Relaxed structures from a DFT study of interstitial H in amorphous In-Ti oxide (In:Ti = 5:1)

They can include metastable forms and reference structures, such as a clean host or a free molecule. Learned potentials proposed many of the starting structures, and made any amorphous part.

A periodic cell (HIn50O95Ti10, charge -1), relaxed in r2SCAN:
156
Lattice="12.6424 0 0 0 12.6424 0 0 0 12.6424" pbc="T T T"
O 9.955 8.787 0.148
O 6.334 2.939 0.236
In 0.337 0.331 0.272
In 11.774 9.79 0.444
O 5.954 12.579 0.368
O 11.292 5.959 0.538
Ti 0.46 6.53 0.538
O 0.926 10.957 0.62
O 8.438 1.309 0.708
O 4.863 7.403 0.734
O 8.265 10.892 0.836
O 0.738 4.588 0.907
In 3.905 0.208 0.965
Ti 6.538 6.603 0.953
In 6.025 10.468 0.97
In 8.267 3.569 1.131
O 8.512 5.738 1.077
In 11.701 3.267 1.154
In 9.859 12.454 1.246
O 0.053 8.137 1.394
O 3.884 10.688 1.553
O 11.598 1.147 1.725
O 2.088 6.498 1.709
O 1.893 0.524 1.825
O 3.25 3.786 1.793
In 3.316 8.338 1.847
O 6.996 8.531 1.849
In 9.045 9.303 2.059
In 7.038 0.64 2.226
In 5.267 3.327 2.188
O 10.783 10.675 2.208
O 10.114 3.617 2.439
O 5.956 5.456 2.385
Ti 1.922 4.78 2.47
In 10.191 5.83 2.453
O 4.929 1.111 2.618
In 1.914 11.081 2.564
O 7.291 2.727 2.864
O 6.311 11.196 3.024
O 10.233 7.861 3.059
O 8.997 0.224 3.19
O 0.542 3.412 3.263
O 12.297 5.804 3.252
O 1.861 9.055 3.372
In 0.074 7.849 3.509
In 0.721 1.284 3.569
O 4.376 8.156 3.712
In 9.908 2.063 3.804
O 0.455 11.84 3.838
In 6.263 9.155 3.851
O 8.895 5.646 4.034
O 2.24 5.063 4.205
O 8.44 9.707 4.16
In 11.402 10.819 4.228
O 5 3.462 4.29
O 3.122 11.406 4.316
In 4.935 12.356 4.269
In 5.679 5.839 4.496
O 11.619 1.477 4.729
Ti 0.204 4.712 4.748
In 8.9 7.638 4.742
O 6.802 0.525 4.803
O 2.392 1.534 4.918
O 6.839 7.504 4.914
In 8.251 11.678 4.899
O 11.901 8.997 5.012
In 6.792 2.64 5.084
In 3.275 9.351 5.092
In 3.202 3.413 5.347
O 8.847 2.637 5.473
O 0.582 6.644 5.511
O 11.302 4.293 5.556
O 5.276 10.156 5.557
O 10.168 11.633 5.649
O 6.929 4.72 5.823
In 9.096 4.748 5.85
O 4.13 5.363 5.977
In 2.437 12.473 6.158
O 1.288 4.061 6.359
O 4.623 12.56 6.434
In 11.205 0.516 6.53
O 9.752 6.829 6.459
In 2.287 6.157 6.643
In 11.748 7.669 6.675
O 2.356 10.397 6.717
O 0.464 12.473 6.799
O 7.633 10.837 6.883
O 3.214 8.029 7.072
Ti 5.816 10.979 7.148
O 6.446 2.516 7.272
O 3.883 3.124 7.471
In 5.6 4.592 7.492
In 11.509 3.717 7.638
O 10.48 1.931 7.731
O 5.688 6.727 7.663
O 10.624 9.114 7.73
O 9.317 4.293 7.938
H 8.187 0.437 7.988
O 11.747 5.791 7.99
In 4.926 1.297 8.114
In 8.406 2.184 8.083
Ti 1.993 9.399 8.202
In 8.639 9.508 8.181
O 0.576 8.17 8.286
O 5.732 9.5 8.305
In 2.07 3.485 8.391
Ti 4.708 7.926 8.373
O 2.773 0.714 8.497
O 0.301 2.288 8.556
O 1.996 5.585 8.657
In 9.733 6.316 8.684
O 5.528 11.982 8.761
In 0.656 12.599 8.824
O 8.127 7.635 8.903
O 11.278 11.839 9.103
O 1.164 10.626 9.276
O 6.181 4.692 9.473
O 3.318 9.26 9.482
In 11.524 9.549 9.537
In 0.257 6.415 9.642
O 9.464 10.198 10.021
O 11.587 4.002 10.13
O 4.905 7.321 10.128
O 10.984 7.304 10.186
In 4.882 10.606 10.181
O 5.227 1.795 10.265
O 8.235 2.596 10.267
In 6.901 6.515 10.259
O 1.885 2.974 10.396
Ti 12.534 2.43 10.453
Ti 10.229 12.411 10.532
In 3.074 1.001 10.569
O 10.858 1.559 10.592
O 9.039 5.321 10.55
Ti 9.726 3.569 10.691
O 0.893 0.491 10.827
O 8.469 12.472 10.787
In 5.406 3.801 11.166
O 12.607 9.347 11.24
O 3.425 11.649 11.317
In 1.874 10.182 11.407
O 1.165 6.47 11.512
In 7.079 1.153 11.6
O 3.652 4.839 11.615
In 8.302 9.715 11.644
O 6.214 10.017 11.577
In 3.604 6.891 11.703
O 7.772 7.655 11.827
In 9.734 6.778 11.994
O 6.292 5.562 12.152
O 11.017 11.866 12.175
O 0.293 2.436 12.332
O 3.425 1.816 12.422
In 2.263 3.545 12.409
O 9.96 3.492 12.433
O 2.713 8.607 12.447

A periodic cell (HIn50O95Ti10, charge -1), relaxed in HSE06:
156
Lattice="12.6424 0 0 0 12.6424 0 0 0 12.6424" pbc="T T T"
O 9.95 8.781 0.148
O 6.32 2.956 0.23
In 0.308 0.348 0.274
In 11.77 9.775 0.446
O 5.939 12.603 0.368
O 11.255 5.896 0.557
Ti 0.43 6.48 0.565
O 0.906 10.977 0.617
O 8.408 1.302 0.706
O 4.855 7.401 0.793
O 8.247 10.876 0.827
In 3.898 0.249 0.982
In 11.622 3.283 1.032
O 0.721 4.545 0.965
Ti 6.534 6.593 0.984
In 5.993 10.496 0.961
In 8.237 3.57 1.13
O 8.475 5.729 1.094
In 9.829 12.442 1.224
O 0.006 8.095 1.386
O 3.845 10.762 1.518
O 11.53 1.181 1.645
O 2.048 6.483 1.716
O 1.86 0.559 1.828
O 3.255 3.788 1.803
O 6.991 8.525 1.839
In 3.268 8.315 1.851
In 9.026 9.297 2.056
In 7.024 0.639 2.223
In 5.263 3.325 2.212
O 10.766 10.662 2.197
O 10.115 3.618 2.402
O 5.955 5.446 2.405
Ti 1.935 4.765 2.511
In 10.177 5.818 2.468
O 4.926 1.114 2.634
In 1.913 11.111 2.557
O 7.277 2.719 2.853
O 6.283 11.196 2.994
O 10.164 7.84 3.052
O 8.982 0.217 3.164
O 12.28 5.807 3.307
O 1.83 9.083 3.345
O 0.653 3.445 3.391
In 0.094 7.832 3.505
In 0.793 1.311 3.599
In 9.921 2.042 3.727
O 4.342 8.28 3.682
In 6.255 9.154 3.834
O 0.441 11.866 3.803
O 8.9 5.611 4.052
O 2.303 5.15 4.199
O 8.409 9.7 4.162
In 11.424 10.803 4.195
O 5.038 3.443 4.318
O 3.111 11.447 4.325
In 4.946 12.342 4.278
In 5.746 5.762 4.523
O 11.641 1.507 4.647
In 8.877 7.608 4.738
O 6.818 0.499 4.799
Ti 0.246 4.742 4.8
O 6.82 7.482 4.868
In 8.277 11.667 4.897
O 2.423 1.546 4.97
O 11.884 8.977 4.98
In 6.828 2.606 5.099
In 3.271 9.413 5.081
O 8.888 2.625 5.409
In 3.233 3.431 5.364
O 0.609 6.661 5.549
O 5.293 10.191 5.548
O 11.371 4.288 5.618
O 10.207 11.674 5.589
In 9.148 4.712 5.849
O 6.974 4.681 5.863
O 4.18 5.347 5.985
In 2.472 12.5 6.223
In 11.248 0.574 6.433
O 1.383 4.107 6.353
O 9.773 6.816 6.434
O 4.65 12.562 6.446
In 2.346 6.177 6.632
In 11.752 7.683 6.673
O 2.343 10.405 6.712
O 0.474 12.515 6.816
O 7.647 10.827 6.88
O 3.235 8.047 7.071
Ti 5.841 10.979 7.143
O 6.472 2.485 7.284
O 3.903 3.13 7.511
In 5.63 4.569 7.515
O 10.499 1.909 7.699
In 11.493 3.726 7.697
O 5.659 6.703 7.684
O 10.588 9.072 7.75
O 9.34 4.283 7.941
H 8.213 0.39 7.951
O 11.748 5.811 8.022
In 4.936 1.292 8.135
In 8.43 2.124 8.085
Ti 2.016 9.409 8.205
In 8.601 9.472 8.182
O 0.57 8.222 8.3
O 5.761 9.491 8.27
In 2.089 3.54 8.406
Ti 4.726 7.933 8.373
O 2.784 0.694 8.495
O 0.323 2.342 8.544
O 1.997 5.629 8.65
In 9.742 6.323 8.674
O 5.542 11.966 8.754
In 0.631 12.55 8.836
O 8.112 7.588 8.869
O 11.302 11.749 9.183
O 1.287 10.647 9.3
O 3.368 9.235 9.443
O 6.164 4.689 9.504
In 0.272 6.475 9.633
In 11.441 9.508 9.576
O 9.386 10.155 10.017
O 11.54 3.957 10.115
O 4.942 7.341 10.133
O 8.245 2.588 10.22
O 10.97 7.312 10.198
In 4.874 10.61 10.17
O 5.221 1.795 10.282
In 6.91 6.502 10.264
Ti 12.541 2.409 10.423
O 1.884 2.985 10.393
O 9.038 5.329 10.543
Ti 10.236 12.413 10.547
In 3.053 0.995 10.56
O 10.878 1.526 10.569
Ti 9.696 3.585 10.655
O 0.868 0.519 10.808
O 8.487 12.501 10.786
In 5.378 3.806 11.181
O 12.599 9.395 11.23
O 3.411 11.644 11.279
In 1.876 10.183 11.434
O 1.058 6.441 11.544
In 7.078 1.154 11.601
O 3.628 4.852 11.625
O 6.191 10.029 11.584
In 3.701 6.899 11.731
In 8.271 9.69 11.662
O 7.783 7.638 11.816
In 9.734 6.775 12.003
O 6.246 5.595 12.175
O 10.995 11.861 12.18
O 0.279 2.452 12.293
O 3.375 1.806 12.413
O 9.884 3.478 12.392
In 2.243 3.551 12.414
O 2.722 8.584 12.433

A periodic cell (HIn50O95Ti10, charge -1), relaxed in r2SCAN:
156
Lattice="12.6424 0 0 0 12.6424 0 0 0 12.6424" pbc="T T T"
O 10.054 8.683 0.066
In 0.31 0.242 0.248
O 5.927 0.24 0.414
In 5.063 10.945 0.437
O 6.058 3.04 0.508
O 11.437 5.854 0.509
In 11.907 9.636 0.48
O 8.46 1.234 0.597
Ti 0.62 6.366 0.581
H 5.778 2.116 0.674
Ti 7.062 6.813 0.678
O 0.937 10.869 0.736
O 0.83 4.361 0.886
O 5.005 6.875 0.887
O 8.449 10.901 0.881
O 8.618 5.712 1.017
In 11.722 3.158 1.135
In 8.3 3.476 1.117
In 4.826 4.753 1.254
O 0.296 7.983 1.336
O 3.454 11.954 1.262
In 9.917 12.411 1.27
O 11.481 1.116 1.727
O 2.27 6.213 1.784
O 1.445 0.803 1.918
In 3.461 1.316 1.908
O 7.433 8.145 1.944
In 3.484 8.075 1.958
In 9.264 9.273 2.01
O 4.88 9.637 1.976
O 3.264 3.545 2.131
O 11.01 10.65 2.148
In 7.094 0.478 2.192
O 10.138 3.631 2.416
In 10.341 5.771 2.482
In 1.997 11.131 2.537
Ti 1.81 4.544 2.647
O 7.646 2.525 2.836
O 5.875 5.01 3.012
O 10.545 7.8 2.964
O 5.212 1.154 3.088
O 0.292 3.35 3.239
O 12.54 5.729 3.155
O 9.022 0.174 3.258
O 1.995 8.992 3.297
In 0.204 7.767 3.494
In 6.225 9.247 3.471
O 6.686 11.355 3.483
In 0.315 1.236 3.615
In 9.682 2.117 3.861
O 8.835 5.839 3.905
O 4.412 7.849 3.95
O 9.129 9.789 4.068
O 0.535 11.738 4.056
O 3.334 11.268 4.17
In 6.292 3.232 4.259
In 11.381 10.621 4.261
O 2.131 4.595 4.442
O 2.272 1.473 4.472
In 5.119 12.336 4.627
In 5.695 6.322 4.726
In 9.07 7.787 4.683
O 11.366 1.488 4.917
Ti 0.111 4.524 4.854
O 7.005 7.949 4.865
In 8.391 11.556 4.923
O 12.079 8.858 5.061
In 3.361 9.294 5.088
In 3.609 2.948 5.157
O 8.407 2.78 5.346
O 11.014 4.37 5.335
O 0.618 6.406 5.526
In 8.913 4.926 5.72
O 5.275 10.219 5.695
O 10.313 11.555 5.747
In 2.147 12.291 5.653
O 6.801 4.82 5.759
O 4.199 5.25 5.824
O 6.856 12.507 6.033
O 4.041 0.364 6.301
O 9.758 6.894 6.447
O 0.643 3.63 6.507
In 2.443 6.055 6.474
O 2.146 10.259 6.532
In 11.853 7.505 6.693
In 11.316 0.325 6.775
O 3.331 7.963 6.947
O 8.014 10.389 6.882
O 0.681 0.098 6.983
Ti 6.265 10.957 7.03
In 8.245 2.311 7.362
O 3.736 3.065 7.355
In 11.318 3.604 7.404
In 5.47 4.477 7.418
O 10.185 1.802 7.63
O 5.737 6.636 7.566
O 6.312 2.467 7.689
O 9.188 4.297 7.744
O 10.893 8.989 7.819
O 11.784 5.658 7.944
In 4.71 1.195 8.113
Ti 2.027 9.285 8.081
In 1.899 3.228 8.298
O 0.761 7.921 8.32
Ti 4.83 7.911 8.261
O 6.047 9.317 8.282
In 8.899 9.255 8.272
O 2.188 5.376 8.403
O 5.535 11.889 8.51
In 9.864 6.116 8.717
O 0.109 1.987 8.767
O 8.313 7.456 9.035
O 11.374 12.077 8.998
In 0.919 12.555 9.026
O 2.757 1.177 9.108
O 3.44 9.214 9.242
O 1.114 10.466 9.165
O 5.957 4.718 9.415
In 0.519 6.045 9.577
In 11.786 9.212 9.624
O 11.043 3.949 9.799
In 5.149 10.357 9.895
O 5.018 7.365 10.113
O 9.756 10.056 10.1
O 1.03 3.899 10.236
In 6.932 6.384 10.204
O 11.231 7.046 10.221
Ti 12.09 2.578 10.335
O 5.298 1.519 10.439
O 8.457 12.244 10.444
Ti 10.275 12.322 10.422
O 10.473 1.582 10.572
O 8.929 5.314 10.576
O 7.768 2.711 10.745
Ti 9.412 3.468 10.749
In 5.684 3.558 11.039
In 3.425 0.642 11.066
O 1.377 12.44 11.113
O 3.838 11.251 11.232
O 0.188 9.207 11.332
In 7.187 0.789 11.494
In 1.97 10.253 11.504
O 6.379 10.28 11.524
O 1.444 6.399 11.564
In 3.701 6.899 11.658
In 8.4 9.854 11.691
O 7.744 7.695 11.846
O 3.856 4.746 11.907
In 9.943 6.691 11.919
In 2.059 3.637 12.011
O 0.115 2.247 12.079
O 11.075 11.89 12.079
O 6.502 5.337 12.154
O 9.982 3.528 12.413
O 3.224 2.029 12.525
O 3.096 8.704 12.508

A periodic cell (HIn50O95Ti10, charge -1), relaxed in HSE06:
156
Lattice="12.6424 0 0 0 12.6424 0 0 0 12.6424" pbc="T T T"
O 10.08 8.701 0.059
In 0.316 0.24 0.248
O 5.943 0.246 0.424
In 5.075 10.962 0.427
O 6.077 3.13 0.519
O 11.408 5.888 0.512
In 11.926 9.616 0.504
O 8.451 1.246 0.633
Ti 0.61 6.346 0.581
Ti 7.08 6.79 0.619
H 5.805 2.216 0.704
O 0.932 10.872 0.754
O 0.794 4.36 0.889
O 5.008 6.846 0.91
O 8.473 10.896 0.867
O 8.541 5.662 1.033
In 11.716 3.133 1.148
In 8.315 3.449 1.156
In 4.775 4.761 1.318
O 0.303 7.964 1.334
O 3.45 11.921 1.265
In 9.912 12.41 1.28
O 11.486 1.104 1.732
O 2.257 6.19 1.771
O 1.452 0.79 1.928
In 3.465 1.289 1.857
In 3.459 8.063 1.95
O 7.45 8.146 1.875
O 4.87 9.609 1.915
In 9.274 9.268 1.992
O 3.23 3.517 2.109
O 11.011 10.649 2.148
In 7.071 0.483 2.217
O 10.136 3.612 2.431
In 10.336 5.765 2.467
In 1.992 11.129 2.55
Ti 1.797 4.525 2.672
O 7.604 2.519 2.863
O 10.53 7.79 2.941
O 5.162 1.083 3.085
O 5.822 5.003 3.066
O 12.513 5.725 3.167
O 8.986 0.173 3.261
O 0.301 3.351 3.257
O 1.99 8.981 3.292
In 6.231 9.195 3.366
In 0.196 7.751 3.483
O 6.676 11.3 3.466
In 0.301 1.23 3.607
In 9.658 2.105 3.874
O 8.855 5.833 3.9
O 4.411 7.87 3.935
O 9.144 9.776 4.051
O 0.525 11.73 4.051
O 3.316 11.254 4.189
In 6.299 3.279 4.303
In 11.381 10.61 4.259
O 2.107 4.663 4.416
O 2.189 1.46 4.542
In 5.125 12.261 4.621
In 5.671 6.338 4.745
In 9.065 7.781 4.657
O 7 7.948 4.798
O 11.346 1.465 4.888
Ti 0.124 4.535 4.865
In 8.381 11.513 4.91
O 12.077 8.845 5.038
In 3.354 9.279 5.089
In 3.721 2.657 5.242
O 11.034 4.378 5.347
O 8.421 2.812 5.355
O 0.611 6.4 5.547
In 8.94 4.95 5.717
O 10.305 11.561 5.725
In 2.121 12.27 5.661
O 6.823 4.853 5.776
O 5.225 10.226 5.757
O 4.216 5.275 5.851
O 6.841 12.435 6.008
O 4.036 0.499 6.225
O 9.775 6.916 6.415
O 0.643 3.638 6.513
In 2.446 6.03 6.462
O 2.156 10.255 6.529
In 11.857 7.512 6.691
In 11.304 0.332 6.751
O 8.011 10.336 6.878
O 0.653 0.067 6.991
O 3.316 7.951 6.953
Ti 6.275 10.907 7.039
In 8.272 2.371 7.37
O 3.751 3.062 7.405
In 11.333 3.626 7.399
In 5.47 4.487 7.406
O 10.206 1.829 7.6
O 5.732 6.667 7.584
O 6.336 2.461 7.672
O 9.215 4.319 7.736
O 10.914 8.988 7.827
O 11.784 5.669 7.957
In 4.739 1.194 8.119
Ti 2.022 9.29 8.078
In 1.9 3.237 8.293
O 0.774 7.924 8.324
Ti 4.809 7.916 8.264
In 8.93 9.245 8.27
O 6.032 9.316 8.306
O 2.164 5.368 8.39
O 5.521 11.887 8.476
In 9.886 6.114 8.733
O 0.141 1.992 8.79
O 8.327 7.437 8.99
O 11.357 12.111 9.029
In 0.903 12.545 9.031
O 2.782 1.116 9.082
O 1.085 10.463 9.123
O 3.439 9.249 9.217
O 5.982 4.715 9.386
In 0.531 6.06 9.571
In 11.792 9.232 9.629
O 11.072 3.961 9.83
In 5.142 10.379 9.889
In 6.931 6.409 10.145
O 4.989 7.354 10.1
O 9.732 10.043 10.092
O 11.251 7.074 10.212
Ti 12.124 2.602 10.341
O 1.069 3.881 10.253
Ti 10.278 12.388 10.442
O 5.312 1.553 10.463
O 8.473 12.294 10.472
O 10.479 1.631 10.567
O 8.974 5.321 10.583
O 7.79 2.749 10.795
Ti 9.442 3.482 10.789
In 3.426 0.644 11.033
In 5.705 3.602 11.037
O 1.383 12.426 11.114
O 3.84 11.257 11.237
O 0.184 9.273 11.334
In 7.197 0.827 11.517
In 1.98 10.26 11.549
O 6.377 10.284 11.51
O 1.41 6.383 11.575
In 3.733 6.876 11.68
In 8.4 9.86 11.688
O 7.805 7.691 11.816
O 3.855 4.739 11.939
In 9.965 6.733 11.889
In 2.06 3.64 12.046
O 0.106 2.238 12.084
O 6.474 5.429 12.051
O 11.065 11.954 12.082
O 9.993 3.529 12.444
O 3.201 2.004 12.502
O 3.07 8.66 12.501

A periodic cell (In50O95Ti10), relaxed in r2SCAN:
155
Lattice="12.6424 0 0 0 12.6424 0 0 0 12.6424" pbc="T T T"
O 10.092 8.795 0.11
In 0.386 0.268 0.311
O 5.975 0.146 0.482
O 6.222 3.175 0.526
O 11.345 5.967 0.51
In 11.918 9.748 0.516
O 8.51 1.26 0.624
Ti 0.546 6.449 0.557
Ti 7.076 6.89 0.621
In 5.129 10.872 0.589
O 1.013 10.899 0.813
O 0.738 4.439 0.878
O 8.46 10.951 0.942
In 11.688 3.164 1.14
In 8.28 3.469 1.078
O 8.476 5.71 1.065
O 5.018 6.801 1.051
In 4.945 4.671 1.31
In 9.927 12.44 1.328
O 0.219 8.046 1.379
O 3.643 12.036 1.495
O 11.526 1.125 1.783
O 2.151 6.28 1.789
O 7.388 8.219 1.879
O 1.534 0.845 1.976
In 3.571 1.416 1.986
In 9.241 9.307 2.044
O 3.223 3.585 2.086
In 3.502 8.019 2.082
In 7.082 0.594 2.202
O 4.866 9.606 2.196
O 10.994 10.666 2.267
O 10.149 3.67 2.431
In 10.217 5.821 2.455
Ti 1.8 4.592 2.564
In 2.093 11.175 2.601
O 7.773 2.521 2.853
O 10.39 7.827 3.062
O 12.356 5.8 3.221
O 9.059 0.198 3.3
O 0.299 3.396 3.251
O 5.625 4.832 3.256
O 1.979 9.065 3.315
O 5.244 1.545 3.464
In 0.195 7.835 3.503
O 6.582 11.573 3.463
In 0.343 1.278 3.627
In 6.364 9.342 3.583
In 9.755 2.135 3.884
O 8.768 5.741 3.958
O 8.581 9.727 4.035
O 4.137 7.632 4.118
O 0.627 11.815 4.11
In 6.497 3.232 4.262
O 2.049 4.794 4.343
In 11.521 10.733 4.302
O 3.361 11.319 4.274
O 2.304 1.499 4.54
Ti 0.053 4.674 4.747
In 8.929 7.734 4.709
In 5.108 12.43 4.725
In 5.511 6.237 4.87
O 6.861 7.789 4.865
In 8.364 11.615 4.914
O 11.402 1.433 4.958
O 12.036 8.911 5.056
In 3.385 9.307 5.105
O 8.433 2.736 5.389
O 11.058 4.285 5.424
In 2.872 3.155 5.534
O 0.596 6.495 5.53
O 5.357 10.171 5.649
O 10.286 11.488 5.742
O 6.711 4.679 5.811
In 8.918 4.888 5.781
In 2.15 12.28 5.75
O 4.012 4.975 5.907
O 6.855 12.487 6.101
O 9.776 6.874 6.431
O 4.035 0.277 6.453
O 0.903 3.701 6.47
O 2.141 10.244 6.545
In 2.36 6.11 6.574
In 11.831 7.556 6.699
In 11.28 0.257 6.83
O 8.01 10.379 6.942
O 0.658 0.114 7.045
O 3.281 7.965 7
Ti 6.27 10.91 7.067
In 8.265 2.316 7.444
In 11.446 3.553 7.42
O 5.559 6.565 7.446
O 3.723 2.962 7.503
In 5.415 4.383 7.502
O 10.216 1.801 7.649
O 6.301 2.385 7.617
O 9.206 4.28 7.777
O 10.907 9.03 7.83
O 11.838 5.616 7.952
Ti 2.011 9.298 8.107
In 4.741 1.123 8.236
O 0.76 7.915 8.315
Ti 4.774 7.875 8.283
O 5.991 9.262 8.29
In 8.926 9.262 8.322
In 1.962 3.262 8.539
O 2.235 5.406 8.511
O 5.579 11.821 8.6
In 9.905 6.1 8.704
O 0.122 2.074 8.777
O 8.301 7.41 8.911
O 1.055 10.477 9.139
O 11.368 12.087 9.052
In 0.92 12.575 9.094
O 2.753 1.166 9.232
O 3.416 9.241 9.285
O 6 4.674 9.433
In 0.528 6.091 9.622
In 11.816 9.283 9.64
O 11.064 3.964 9.836
In 5.155 10.295 9.983
In 6.951 6.417 10.14
O 4.991 7.343 10.097
O 9.777 10.06 10.128
O 11.236 7.106 10.179
Ti 12.088 2.594 10.389
O 1.031 3.932 10.353
O 5.319 1.526 10.484
Ti 10.294 12.328 10.512
O 10.516 1.567 10.619
O 8.954 5.356 10.583
O 8.475 12.205 10.648
O 7.82 2.7 10.684
Ti 9.419 3.538 10.754
In 5.734 3.597 11.137
In 3.477 0.604 11.164
O 1.405 12.398 11.169
O 0.206 9.243 11.375
O 3.876 11.217 11.375
In 7.174 0.861 11.594
O 1.412 6.481 11.585
O 6.345 10.118 11.631
In 2.021 10.201 11.586
In 8.41 9.953 11.735
In 3.798 6.859 11.76
O 7.891 7.741 11.786
In 9.943 6.847 11.863
O 3.849 4.735 11.974
O 6.4 5.584 12.008
O 0.137 2.247 12.128
In 2.073 3.623 12.117
O 11.126 11.881 12.157
O 9.996 3.56 12.42
O 3.229 2.006 12.587
O 3.179 8.67 12.6
